At the r2SCAN level, Y4PNS2 (space group P2/m) shows a mean net atomic charge of Y from Bader analysis of 1.81 e, a mean net atomic charge of P from Bader analysis of -2.04 e, a mean net atomic charge of N from Bader analysis of -2.05 e and a mean net atomic charge of S from Bader analysis of -1.56 e.
According to r2SCAN, Sr2AlSn2 (space group Ibam, #72) has a mean net atomic charge of Sr from Bader analysis of 1.36 e, a mean net atomic charge of Al from Bader analysis of 0.90 e and a mean net atomic charge of Sn from Bader analysis of -1.81 e.
At the r2SCAN level, BaAu11 (space group I4_1/amd, #141) shows a mean net atomic charge of Ba from Bader analysis of 1.45 e and a mean net atomic charge of Au from Bader analysis of -0.13 e.
According to r2SCAN+rVV10, TlCdZnCl5 (space group C2/c, #15) has a mean net atomic charge of Tl from Bader analysis of 0.78 e, a mean net atomic charge of Cd from Bader analysis of 1.24 e, a mean net atomic charge of Zn from Bader analysis of 1.19 e and a mean net atomic charge of Cl from Bader analysis of -0.64 e.
At the r2SCAN level, Ba3Ni4Ge4 (space group Immm, #71) shows a mean net atomic charge of Ba from Bader analysis of 1.20 e, a mean net atomic charge of Ni from Bader analysis of -0.34 e and a mean net atomic charge of Ge from Bader analysis of -0.56 e.
At the r2SCAN level, Ti6IrSn (space group Pm-3, #200) shows a mean net atomic charge of Ti from Bader analysis of 0.79 e, a mean net atomic charge of Ir from Bader analysis of -3.02 e and a mean net atomic charge of Sn from Bader analysis of -1.72 e.
At the r2SCAN level, BaNiH6 (space group R-3m, #166) shows a mean net atomic charge of Ba from Bader analysis of 1.57 e, a mean net atomic charge of Ni from Bader analysis of 0.37 e and a mean net atomic charge of H from Bader analysis of -0.32 e.
At the r2SCAN level, Fe4Pd15Te (space group P4/mmm) shows a mean net atomic charge of Fe from Bader analysis of 0.85 e, a mean net atomic charge of Pd from Bader analysis of -0.24 e and a mean net atomic charge of Te from Bader analysis of 0.27 e.
According to r2SCAN, Ti4CoSi (space group P4/mcc, #124) has a mean net atomic charge of Ti from Bader analysis of 0.89 e, a mean net atomic charge of Co from Bader analysis of -1.85 e and a mean net atomic charge of Si from Bader analysis of -1.69 e.
At the r2SCAN level, SrMnAuP (space group P4/nmm) shows a mean net atomic charge of Sr from Bader analysis of 1.43 e, a mean net atomic charge of Mn from Bader analysis of 0.76 e, a mean net atomic charge of Au from Bader analysis of -0.60 e and a mean net atomic charge of P from Bader analysis of -1.59 e.
At the r2SCAN+rVV10 level, FrAgO (space group I4/mmm, #139) shows a mean net atomic charge of Fr from Bader analysis of 0.81 e, a mean net atomic charge of Ag from Bader analysis of 0.34 e and a mean net atomic charge of O from Bader analysis of -1.15 e.
At the r2SCAN+U level, Ce7TcBr12 (space group R-3, #148) shows a mean net atomic charge of Ce from Bader analysis of 1.58 e, a mean net atomic charge of Tc from Bader analysis of -2.15 e and a mean net atomic charge of Br from Bader analysis of -0.74 e.